Task: estimate the HSE12s result for a neutral gallium vacancy in GaCuZr (Imm2) (supercell of 24 atoms).
Answer: density of electronic states g(E) within roughly 0.4 eV on either side of the Fermi level 0.573 states/eV per atom

Task: estimate the PBEsol result for a neutral Au vacancy in Sr2PtAuN (P4/mmm) (30-atom cell).
Answer: density of electronic states g(E) within roughly 0.4 eV on either side of the Fermi level 0.439 states/eV per atom

Q: What does optB88-vdW give for a neutral titanium antisite on the niobium site in AlRu₄Nb₂Ti (R3̄m) (supercell of 32 atoms)?
A: The density of electronic states g(E) within roughly 0.4 eV on either side of the Fermi level is 0.520 states/eV per atom.

Task: estimate the PBEsol result for a neutral magnesium antisite on the germanium site in MgYbGe (Pnma) (supercell of 24 atoms).
Answer: density of electronic states g(E) within roughly 0.4 eV on either side of the Fermi level 4.223 states/eV per atom

Task: estimate the vdW-DF3-opt1 result for Ir substituting for Pt (next to 8 Pt and 4 V) in V2Pt3 (I4/mmm) (1 in 15).
Answer: density of electronic states g(E) within roughly 0.4 eV on either side of the Fermi level 0.820 states/eV per atom

Task: estimate the r2SCAN result for a neutral carbon vacancy (site 2 of 2) in Hf₈C₃N₂ (C2/m) (supercell of 26 atoms).
Answer: density of electronic states g(E) within roughly 0.4 eV on either side of the Fermi level 0.489 states/eV per atom

Q: What does LDA give for Cd₂Au₆Mn (C2/m) (remark: not the ground state)?
A: The density of electronic states g(E) within roughly 0.4 eV on either side of the Fermi level is 0.298 states/eV per atom, the spin polarisation of the electronic states near the Fermi level is -8.27 % and the largest local spin magnetic moment μ_spin is 4.026 Bohr magnetons.

Q: What does HSE06 give for substitutional tin on the indium site (site 1 of 2) in Al₄In₂N₃P₃ (P1) (1 of 4 replaced)?
A: The density of electronic states g(E) within roughly 0.4 eV on either side of the Fermi level is 0.116 states/eV per atom.

Q: What does MS1 give for Ni6InSb (P-6m2)?
A: The density of electronic states g(E) within roughly 0.4 eV on either side of the Fermi level is 0.908 states/eV per atom.

Task: estimate the r2SCAN result for a neutral Co vacancy in Fe4CoPd2Ni (P4/mmm) (32-atom cell).
Answer: density of electronic states g(E) within roughly 0.4 eV on either side of the Fermi level 0.683 states/eV per atom, spin polarisation of the electronic states near the Fermi level -63.16 %, total spin magnetic moment of the cell 59.57 Bohr magnetons and largest local spin magnetic moment μ_spin 3.159 Bohr magnetons

Q: What does r²SCAN+SOC give for nickel monoboride (NiB) (C2/c)?
A: The density of electronic states g(E) within roughly 0.4 eV on either side of the Fermi level is 0.455 states/eV per atom.

Task: estimate the r²SCAN+SOC result for substitutional sulfur on the nitrogen site (site 1 of 5) in Al₅InN₅As (P3m1) (1 of 15 replaced).
Answer: density of electronic states g(E) within roughly 0.4 eV on either side of the Fermi level 0.116 states/eV per atom